Computed values

Sc<sub>2</sub>Al<sub>2</sub>Na<sub>4</sub>Te<sub>3</sub>Se<sub>5</sub> [#8]; DFT-PBEsol; formation energy per atom -1.10 eV/atom
Hf2ZrTaFe8 [P3m1]; rVV10 (remark: doubtful: it includes the strain energy of another functional's geometry); formation energy per atom -0.27 eV/atom
Pt<sub>4</sub>Fe<sub>5</sub> [#139]; MS-B86bl (remark: doubtful: it includes the strain energy of another functional's geometry); formation energy per atom -0.22 eV/atom
In4GaTe3Se2 [R-3m]; WC (remark: doubtful: it includes the strain energy of another functional's geometry); formation energy per atom -0.36 eV/atom
Cd<sub>4</sub>Se<sub>3</sub>Te [#8]; LAK (remark: doubtful: it includes the strain energy of another functional's geometry); formation energy per atom -0.75 eV/atom
Ni<sub>2</sub>Pt<sub>2</sub>CoMn [#10]; DFT-PBEsol; formation energy per atom -0.07 eV/atom
WTi<sub>2</sub>C<sub>2</sub> [#160]; PET-OMat-S (machine-learned potential); formation energy per atom -0.65 eV/atom
InNi<sub>2</sub>Mg [#194]; optB86b-vdW (remark: doubtful: it includes the strain energy of another functional's geometry); formation energy per atom -0.18 eV/atom
Cs2MgI4 [I4/mmm]; r2SCAN+rVV10; formation energy per atom -1.77 eV/atom
Pb<sub>4</sub>SrSe<sub>2</sub>S<sub>3</sub> [#71]; DFT-HSE06; formation energy per atom -0.90 eV/atom
Sn<sub>2</sub>Ga<sub>2</sub>Y<sub>3</sub> [#12]; PET-OMat-S (machine-learned potential); formation energy per atom -0.69 eV/atom
Ba5Nb4O15 [P-3m1]; DFT-HSE06; formation energy per atom -3.09 eV/atom
Zn<sub>5</sub>AuNi<sub>6</sub> [#10]; DFT-PBEsol; formation energy per atom -0.22 eV/atom
Ba3Sr2In4 [P-3m1]; WC (remark: doubtful: it includes the strain energy of another functional's geometry); formation energy per atom -0.48 eV/atom
VTiAs [#129]; MACE-MPA-0 (machine-learned potential); formation energy per atom -0.76 eV/atom
CuAgBa<sub>2</sub>O<sub>4</sub> [#123]; DFT-PBEsol; formation energy per atom -1.64 eV/atom
Fe6GeGa [P-6m2]; DFT-r2SCAN (remark: doubtful: it includes the strain energy of another functional's geometry); formation energy per atom -0.06 eV/atom
SnZnSSe [P3m1], sheet, 1 layer; DFT (LDA) (remark: doubtful: it includes the strain energy of another functional's geometry); formation energy per atom -0.43 eV/atom
HfPdSi [P-62m]; DFT-HSE06 (remark: doubtful: it includes the strain energy of another functional's geometry); formation energy per atom -1.03 eV/atom
HfZr2TiTe8 [P2/m]; rev-vdW-DF2 (remark: doubtful: it includes the strain energy of another functional's geometry); formation energy per atom -0.82 eV/atom
PtCuAl [F-43m]; optB88-vdW (remark: doubtful: it includes the strain energy of another functional's geometry); formation energy per atom -0.47 eV/atom
PbCdS<sub>2</sub> [#12]; DFT-r2SCAN; formation energy per atom -0.70 eV/atom
PdSrSi<sub>3</sub> [#107]; optPBE-vdW (remark: doubtful: it includes the strain energy of another functional's geometry); formation energy per atom -0.48 eV/atom
LaCa [#129]; DFT-r2SCAN; formation energy per atom 0.02 eV/atom
AgSr<sub>2</sub> [#12]; DFT-HSE06 (remark: doubtful: it includes the strain energy of another functional's geometry); formation energy per atom -0.16 eV/atom
Co<sub>2</sub>Fe<sub>5</sub>Mn [#35]; DFT-HSE06 (remark: doubtful: it includes the strain energy of another functional's geometry); formation energy per atom 0.14 eV/atom
AgAuScY [#99]; r2SCAN+SOC; formation energy per atom -0.63 eV/atom
Ti3Mo [Imma]; SOGGA (remark: doubtful: it includes the strain energy of another functional's geometry); formation energy per atom 0.00 eV/atom
palladium phosphide sulfide [#198]; DFT (LDA) (remark: doubtful: it includes the strain energy of another functional's geometry); formation energy per atom -0.53 eV/atom
Ga<sub>2</sub>In<sub>2</sub>S<sub>3</sub>Se<sub>3</sub> [#5]; PET-OMAD-S (machine-learned potential); formation energy per atom -0.48 eV/atom
Au<sub>2</sub>Cu<sub>2</sub>ZrLi [#44]; rSCAN (remark: doubtful: it includes the strain energy of another functional's geometry); formation energy per atom -0.24 eV/atom
HfZr2CoNi2Al3 [Amm2]; SevenNet-0 (machine-learned potential) (remark: doubtful: it relaxed to a cell whose proportions differ from the given one's by over 8%); formation energy per atom -0.63 eV/atom